{"formula": "amorphous Si0.76Zr0.24O1.33N0.44", "xc": "r2SCAN+rVV10", "remark": "a learned potential made the glass; this method failed its lab check; its conductivities tend to be low", "Allen-Feldman thermal conductivity at 300 K [W/(m K)]": 0.816, "thermal diffusivity at 300 K [mm²/s]": 0.425}